| formula | symmetry | system | theory | remark | result |
|---|---|---|---|---|---|
| Ti2IrGe2(1 0 0) slab | No. 128 | 12.8 Å thick layer | r2SCAN+SOC | - | electron work function 3.97 eV |
| Ag3SiTe4 | I-42m | (100) surface, 15.4 Å film | hybrid DFT (HSE06) | - | electron work function 4.53 eV |
| V5O12 | No. 1 | neutral vacant O site (site 8 of 12), O-rich limit, 34-atom supercell | hybrid DFT (HSE06) | - | energy of formation 1.75 eV |
| Ag3GeTe4 | Pmn21 | - | hybrid DFT (HSE06) | doubtful: it includes the strain energy of another functional's geometry | E_form -0.12 eV per atom |
| Zr4S7Se | No. 156 | - | HSE06+D3(BJ) | - | calculated widest band gap in the vicinity of the Fermi level 1.230 eV; calculated HOMO-LUMO gap 1.230 eV |
| rhombohedral BaTiO3 | - | Ba-site Rb, substitution level 1/9 | DFT (LDA) | doubtful: the moment doesn't fit the electron count, so bands are partly filled on this k-mesh | total spin magnetic moment of the cell 0.860 μB; highest spin moment of any atom 0.035 μB |
| BaAuGa2 | - | (001) film, about 14 Å thick (on the ordered crystal's own axes) | hybrid DFT (HSE06) | - | electron work function 3.28 eV |
| Mg2ZrTiN4 | No. 10 | N-site C (next to 3 Mg, 1 Ti and 2 Zr), substitution level 1/16 | DFT-PBEsol | - | substitution energy E_sub 3.97 eV |
| pilsenite (Bi4Te3) | - | Te-site I (6-fold site), substitution level 1/12 | optB88-vdW | - | calculated HOMO-LUMO gap 0.000 eV |
| In3Ga2P2Sb3(11-20) slab | No. 160 | 8.6 Å thick layer | DFT (r2SCAN) | - | average nearest-neighbour interatomic distance 2.582 Å; film thickness (nucleus to nucleus) 7.721 Å; minimum nearest-neighbour distance 2.374 Å |
| NiCu11Sn4 | No. 25 | - | DFT (r2SCAN) | - | unit-cell parameter a 4.276 Å; unit cell dimension b 10.80 Å; c-axis length 4.806 Å |
| Sc5Si3 | No. 193 | Sc-site Cd (15-fold site), substitution level 1/20 | SG4 | doubtful: it includes the strain energy of another functional's geometry | substitution energy E_sub 1.42 eV |